Computed values

PBE+U gives tetragonal Eu2Cu6Si5 (No. 139) a lattice constant a of 4.114 Å and a lattice constant c of 25.20 Å.
MACE-MPA-0 (machine-learned potential) predicts that orthorhombic BaSrZr2O6 (No. 38) (biaxial ε∥ = -1%, (001) plane) has a volume of 15 Å³ per atom.
HSE06@PBE predicts that cubic double perovskite Sr2ZnMoO6 (biaxial ε∥ = -3%, (110) plane) has a calculated smallest direct gap of 4.121 eV.
HSE06+D3(BJ) gives monoclinic Sn2S3Se (No. 8) (Cm ordered phase, 42% dissimilar pairs) a calculated band gap of 1.5 eV.
Experimentally, unstrained PbSe (Fm-3m) has a zone-centre TO phonon of 44 cm⁻¹ (300 K). r2SCAN gives rock-salt PbSe (biaxial ε∥ = +1%, (001) plane) (remark: without LO-TO splitting) a highest zone-center phonon frequency of 29 cm⁻¹.
PBEsol predicts that CsPbI2Br perovskite (P4/mmm) has a formation energy of -1.2 eV per atom.
LDA gives rhombohedral MgZn4S5 (No. 160) (biaxial ε∥ = +3%, (0001) plane) a hole mass (harmonic mean over directions) of 0.463 m_e, an energy relative to the unstrained cell of 15.47 meV/atom and a mean in-plane stress, positive in tension of 4.302 GPa.
TPSS gives tetragonal MgGeSi2N4 (No. 82) (at 8 gigapascals) a density of states within about 0.2 eV of the Fermi level of 0.049 states/eV per atom.
MACE-MPA-0 (machine-learned potential) gives cubic SrSnZrTiO6 (No. 216) a volume of 13 Å³ per atom.
PBE predicts that orthorhombic Mn3Ti2Si3 (No. 46) has a formation energy of -0.5 eV per atom.
PBE gives an ultrathin sheet of Bi2Te3 a calculated band gap of 1.1 eV.
PET-OMat-S (machine-learned potential) gives rhombohedral Al2PN (No. 160) a volume of 15 Å³ per atom.
rev-vdW-DF2 predicts that MgZnSSe (P3m1) (at 1.5 GPa) has a hole mass (harmonic mean over directions) of 0.391 m_e.
PET-OMat-S (machine-learned potential) gives monoclinic HfZrTa2Si4 (No. 6) (remark: without LO-TO splitting) a highest zone-center phonon frequency of 412 cm⁻¹.
PBE0 predicts that tetragonal Sc2S2Se (No. 119) (at 3 gigapascals) has a calculated smallest direct gap of 1.939 eV.
PBEsol gives tetragonal WO3 (No. 129) (under uniaxial strain of +0.75% in the [001] direction) (remark: without LO-TO splitting) a highest zone-center phonon frequency of 1036 cm⁻¹.
Stillinger-Weber (force field) gives orthorhombic Hg4CdTe5 (No. 44) a volume of 34 Å³ per atom.
HSE06@PBE predicts that monoclinic Mg4CdZnAs4 (No. 6) (biaxial ε∥ = -1%, (100) plane) has a calculated smallest direct gap of 1.088 eV.
PET-OMat-S (machine-learned potential) gives trigonal Y3Sc2BN6 (No. 156) a formation energy of -1.2 eV per atom.
PBEsol gives In2Al2S3Se (Pm) a shortest distance from Se to its first shell of neighbours of 2.631 Å and a longest distance from Se to its first shell of neighbours of 2.678 Å.
PBE predicts that tetragonal AlGa (No. 123) (at 4 gigapascals) has a lattice constant a of 2.921 Å, a lattice constant c of 3.893 Å, a density of 4.833 g/cm³, a mean distance to the nearest neighbour of 2.838 Å, a shortest distance from Ga to its first shell of neighbours of 2.838 Å and a longest distance from Ga to its first shell of neighbours of 2.921 Å.
SevenNet-0 (machine-learned potential) predicts that orthorhombic MoPtNi (No. 44) (under uniaxial strain of -2% in the [001] direction) has an energy relative to the unstrained cell of 2.384 meV/atom and a uniaxial stress, positive in tension of -2.846 GPa.
PBEsol gives monoclinic NaCu3Ru2S6 (No. 12) ([100]–[010] shear strain: +3.38%) a density of states within about 0.4 eV of the Fermi level of 0.523 states/eV per atom.
PET-OMat-S (machine-learned potential) predicts that cubic Sc6Cr2CN (No. 225) (remark: without LO-TO splitting) has a highest zone-center phonon frequency of 478 cm⁻¹.
HSE06@PBE gives monoclinic Mg5Zn2O7 (No. 12) (under uniaxial strain of +3% in the [010] direction) a calculated smallest direct gap of 5.243 eV.
HSE06@PBE gives monoclinic KNaH2S2 (No. 6) (biaxial ε∥ = -1.5%, (001) plane) a calculated smallest direct gap of 3.921 eV.
r2SCAN+D3(BJ) gives orthorhombic Ta2TiMoS8 (No. 25) (biaxial ε∥ = +1%, (010) plane) a longest distance from Ta to its first shell of neighbours of 2.486 Å and a strain normal to the (010) plane of -0.388 %.
PBE gives hexagonal Ta2RuN3 (No. 174) a density of states within about 0.2 eV of the Fermi level of 0.635 states/eV per atom.
PBE predicts that an ultrathin sheet of WTe2 has an ionization potential of 4.7 eV.
r2SCAN predicts that NiSc (Pm-3m) (+3% biaxial strain in the (001) plane) (remark: doubtful: the k-mesh, or the interpolation on it, may be too coarse) has a density of states within about 0.2 eV of the Fermi level of 0.662 states/eV per atom.
PET-MAD-S 1.6 (machine-learned potential) gives an ultrathin sheet of MoSTe (both in-plane lattice constants changed by +1.5%) an energy relative to the unstrained cell of 5.562 meV/atom and a mean in-plane stress, positive in tension of 1.786 N/m.
PBE+D3(BJ) predicts that rhombohedral AuAlI4 (No. 166) has a lattice constant a of 4.093 Å, a lattice constant c of 38.49 Å, a density of 6.527 g/cm³ and a mean distance to the nearest neighbour of 2.901 Å.